HSE predicts that neutral Cu on the Al site (Cu_Al) (8-fold site) in orthorhombic SrCu2Al3 (space group Cmcm) (simulation box of 24 atoms) has a mean density of states in a window of roughly ±0.4 eV centred on EF of 0.270 states/eV per atom. BLYP predicts that tetragonal Sc3Au2Cu(110) (space group P4/mmm) (film 9.4 angstroms in thickness) (remark: doubtful: it includes the strain energy of another functional's geometry) has a surface energy per unit area of 1.04 J/m². HSE predicts that a neutral N monovacancy (V_N) (site 1 of 3) in orthorhombic B3N2P (space group C222) (simulation box of 72 atoms) has a mean radial displacement of the defect's first coordination shell (positive outward) of 0.132 Å and a max. displacement of host atoms of 0.241 Å. GGA-PBEsol gives a Ru substitutional on Nb (Ru_Nb) in tetragonal KNaEuNbO5 (space group P4/nmm) (site fraction 1/4) a substitutional energy of 6.80 eV. PET-OMAD-S+D3(BJ) (machine-learned potential) predicts that WMo2SSe5 (space group Cm) (remark: without LO-TO splitting) has a top zone-centre optical mode of 397 cm⁻¹. r2SCAN+SOC predicts that a neutral Au vacancy (site 6 of 7) in Pt2Au13 (space group P-1) (30-atom cell) has a mean density of states in a window of roughly ±0.4 eV centred on EF of 0.332 states/eV per atom. GGA-PBEsol predicts that tetragonal V3Ru4Ni(100) (space group I4/mmm) (film 4.2 angstroms in thickness) has a theoretical bandgap energy of 0.00 eV. r²SCAN gives a S substitutional on O (S_O) in 2H-CuAlO2 (site fraction 1/16) a cell parameter a of 2.882 Å, a cell length c of 11.52 Å, a mean dopant-site bond length (CN = 4) of 2.159 Å and a volume change per atom of 4.636 %. HSE predicts that Sn substituting for Mg in MgZrRhZn (space group F-43m) (1 in 8) (remark: doubtful: it includes the strain energy of another functional's geometry) has a substitutional energy of -0.62 eV. r2SCAN+SOC predicts that the (100) surface of Y3GeTe2 (space group Immm) (4.2 Å film) (remark: doubtful: it includes the strain energy of another functional's geometry) has a surface energy per unit area of 0.93 J/m². r²SCAN predicts that Sn substituting for In in Pt8In2P (space group Cmmm) (1 in 6) has a substitutional energy of 0.19 eV. TM predicts that a Sb substitutional on Si (Sb_Si) in hexagonal Ti5Si3 (space group P63/mcm) (site fraction 1/18) has a mean density of states in a window of roughly ±0.4 eV centred on EF of 0.715 states/eV per atom. r²SCAN gives a B substitutional on C (B_C) in hexagonal Cr4AuGaC2 (space group P-6m2) (site fraction 1/8) (remark: doubtful) a cell parameter a of 2.914 Å, a cell length c of 12.84 Å, a mean dopant-site bond length (CN = 6) of 2.020 Å and a volume change per atom of 4.302 %. rev-vdW-DF2 gives V3TeSe5 (space group Cm) a V/N of 20.2 Å^3/atom. r2SCAN+D3(BJ) predicts that a neutral Te vacancy in Mg2Al2Se3Te2 (space group P-3m1) (63-atom cell, from the pure elements) has a formation energy of 3.24 eV. HSE gives tetragonal Ta4Mo5(110) (space group I4/mmm) (film 13.6 angstroms in thickness) a theoretical bandgap energy of 0.00 eV. r2SCAN+SOC gives a neutral O interstitial in CaNbSi2O7 (space group C2) (33-atom cell) a mean density of states in a window of roughly ±0.4 eV centred on EF of 0.382 states/eV per atom. HISS gives tetragonal NbSiSb(101) (space group P4/nmm) (film 6.6 angstroms in thickness) a theoretical bandgap energy of 0.00 eV. HSE gives the (10-10) surface of Co3PtNi3 (space group P63/m) (11.5 Å film) (remark: doubtful: it includes the strain energy of another functional's geometry) a surface energy per unit area of 1.49 J/m². HSE gives a neutral Fe-on-Si antisite in Zr3FeAl3Si2 (space group P31m) (27-atom cell) a mean density of states in a window of roughly ±0.4 eV centred on EF of 0.307 states/eV per atom. LDA gives rhombohedral TaS2H (space group R3m) a ΔHf of -1.09 eV per atom. SevenNet-0 (machine-learned potential) predicts that hexagonal CaPd2Sn (space group P63/mmc) has a ΔHf of -0.77 eV per atom. r²SCAN gives rhombohedral RhPd4(10-11) (space group R-3m) (film 4.7 angstroms in thickness) (remark: doubtful: the average over energy may be far from the value at the Fermi level itself, and can even change the other way) a mean density of states in a window of roughly ±0.2 eV centred on EF of 1.849 states/eV per atom. HSE predicts that rhombohedral NiB2SiO6 (space group R-3) has a theoretical largest gap near EF of 5.803 eV, a theoretical E_LUMO − E_HOMO of 5.803 eV and a largest single-site spin moment (m_max) of 1.779 μ_B. LDA predicts that a 2D sheet of monoclinic CrPS3Te (space group C2/m) (2L) has a conduction band minimum below the vacuum level of 5.49 eV. r²SCAN predicts that orthorhombic CdSeO4(100) (space group Pmn21) (film 13.1 angstroms in thickness) has a VBM depth below vacuum of 8.25 eV. PET-MAD-S 1.6 (machine-learned potential) predicts that Y4ScS4 (space group I4/m) has a compression modulus of 77 GPa. LDA predicts that a 2D sheet of orthorhombic ZrSnS3Se (space group Pmn21) (2L) (remark: doubtful: the gap is so narrow that the bands may be crossed or inverted) has a theoretical bandgap energy of 0.07 eV. r²SCAN predicts that a neutral Lu interstitial in monoclinic Lu2O3 (space group C2/m) (30-atom cell, Lu-rich) has a formation energy of 6.53 eV. PBEsol+U gives the (001) surface of scheelite-type ScVO4 (space group I41/a) (10.5 Å film) a conduction band minimum below the vacuum level of 5.14 eV. GGA-PBEsol predicts that Al substituting for Ge in Ba2FeGe2O7 (space group P-421m) (1 in 8) has a total magnetic moment per cell of 17 μ_B and a largest single-site spin moment (m_max) of 3.413 μ_B. GGA-PBEsol gives tetragonal CaMgSb(100) (space group I4/mmm) (film 8.8 angstroms in thickness) a surface energy per unit area of 0.86 J/m².